DFT results

When HfZrCN (P21/m, #11) is calculated with DFT (PBEsol), the lattice constant a is 5.614 Å, the lattice constant b is 3.239 Å, the lattice constant c is 5.620 Å, the density is 10.20 g/cm³, the mean distance to the nearest neighbour is 2.278 Å and the β of the conventional cell is 109.5 °.
We ran DFT (PBEsol) on Ag2LiCl2Br (P3m1, #156) (+1.5% biaxial strain in the (0001) plane) and found that its lattice constant a is 3.904 Å, its lattice constant c is 9.215 Å, its density is 5.098 g/cm³, its mean distance to the nearest neighbour is 2.691 Å, its shortest distance from Cl to its first shell of neighbours is 2.609 Å and its longest distance from Cl to its first shell of neighbours is 2.750 Å.
When SnGe3 (R3m, #160) (-0.5% biaxial strain in the (0001) plane) is calculated with DFT (PBEsol), the lattice constant a is 4.149 Å, the lattice constant c is 20.54 Å, the density is 5.476 g/cm³, the mean distance to the nearest neighbour is 2.502 Å, the shortest distance from Ge to its first shell of neighbours is 2.453 Å and the longest distance from Ge to its first shell of neighbours is 2.646 Å.
We ran r2SCAN meta-GGA on Ti4PtNi3Si4 (Pm) (-1.2% biaxial strain in the (001) plane) and found that its lattice constant a is 6.115 Å, its lattice constant b is 3.632 Å, its lattice constant c is 7.136 Å, its density is 7.072 g/cm³, its mean distance to the nearest neighbour is 2.393 Å and its shortest distance from Si to its first shell of neighbours is 2.254 Å.
We ran PBE+D3(BJ) on VReS2Te2 (P-6m2) (+2% biaxial strain in the (0001) plane) and found that its lattice constant a is 3.326 Å, its lattice constant c is 12.11 Å, its density is 7.964 g/cm³, its mean distance to the nearest neighbour is 2.546 Å, its shortest distance from V to its first shell of neighbours is 2.383 Å and its longest distance from V to its first shell of neighbours is 2.383 Å.
We ran DFT-LDA on Ti6InPb (P-6m2, #187) (-2% biaxial strain in the (11-20) plane) and found that its lattice constant a is 5.741 Å, its lattice constant c is 4.599 Å, its density is 7.543 g/cm³, its mean distance to the nearest neighbour is 2.792 Å, its shortest distance from In to its first shell of neighbours is 2.847 Å and its longest distance from In to its first shell of neighbours is 2.970 Å.
When HfNb2CN2 (P3m1, #156) is calculated with r2SCAN meta-GGA, the lattice constant a is 3.169 Å, the lattice constant c is 7.757 Å, the density is 9.955 g/cm³ and the mean distance to the nearest neighbour is 2.225 Å.
When Rb2ZnNiCl6 (P-3m1, #164) is calculated with r2SCAN meta-GGA, the lattice constant a is 7.007 Å, the lattice constant c is 5.946 Å, the density is 3.334 g/cm³ and the mean distance to the nearest neighbour is 2.634 Å.
We ran DFT (PBE) on Ba2FeTaO6 (P4/mmm, #123) (remark: not the ground state) and found that its lattice constant a is 4.038 Å, its lattice constant c is 8.509 Å, its density is 7.271 g/cm³, its mean distance to the nearest neighbour is 2.164 Å, its shortest distance from Ta to its first shell of neighbours is 1.981 Å and its longest distance from Ta to its first shell of neighbours is 2.019 Å.
We ran DFT (PBEsol) on BiSbO4 (Cmmm) and found that its lattice constant a is 7.140 Å, its lattice constant b is 7.341 Å, its lattice constant c is 3.274 Å, its density is 7.639 g/cm³, its mean distance to the nearest neighbour is 2.055 Å and its shortest distance from Bi to its first shell of neighbours is 2.298 Å.
We ran DFT (PBEsol) on W2GeSi3 (Amm2) (-0.8% biaxial strain in the (001) plane) and found that its lattice constant a is 4.531 Å, its lattice constant b is 4.534 Å, its lattice constant c is 7.937 Å, its density is 10.68 g/cm³, its mean distance to the nearest neighbour is 2.604 Å and its shortest distance from W to its first shell of neighbours is 2.594 Å.
Experimentally, unstrained MgCr2O4 (spinel, Fd-3m) has a density of 4.43 g/cm³ (given as specific gravity). We ran DFT (PBE) on MgCr2O4 (Cmc21, #36) (-0.5% uniaxial strain along [001]) and found that its lattice constant a is 2.918 Å, its lattice constant b is 9.414 Å, its lattice constant c is 9.715 Å, its density is 4.787 g/cm³, its mean distance to the nearest neighbour is 1.992 Å and its shortest distance from O to its first shell of neighbours is 1.963 Å.
We ran DFT (PBE) on MnZnSb2O7 (C2) (-0.8% uniaxial strain along [010]) and found that its lattice constant a is 6.394 Å, its lattice constant b is 9.590 Å, its lattice constant c is 5.388 Å, its density is 4.808 g/cm³, its mean distance to the nearest neighbour is 1.959 Å and its shortest distance from Sb to its first shell of neighbours is 1.916 Å.
When NbReB (Fmmm) (+3% uniaxial strain along [001]) is calculated with DFT (PBE), the lattice constant a is 4.798 Å, the lattice constant b is 7.724 Å, the lattice constant c is 8.249 Å, the density is 12.60 g/cm³, the mean distance to the nearest neighbour is 2.395 Å and the shortest distance from Nb to its first shell of neighbours is 2.462 Å.
We ran DFT (PBE) on CoNi7Si4 (P-3m1, #164) (at 15 GPa) and found that its lattice constant a is 3.831 Å, its lattice constant c is 9.712 Å, its density is 7.829 g/cm³, its mean distance to the nearest neighbour is 2.286 Å, its shortest distance from Co to its first shell of neighbours is 2.431 Å and its longest distance from Co to its first shell of neighbours is 2.555 Å.
In the lab, unstrained SrSnO3 (orthorhombic, Pnma) shows a density of 6.56 g/cm³ (powder, X-ray density). We ran DFT (PBE) on SrSnO3 (P4/mbm) (-0.75% biaxial strain in the (001) plane) and found that its lattice constant a is 5.702 Å, its lattice constant c is 4.203 Å, its density is 6.182 g/cm³, its mean distance to the nearest neighbour is 2.184 Å, its shortest distance from Sr to its first shell of neighbours is 2.617 Å and its longest distance from Sr to its first shell of neighbours is 2.851 Å.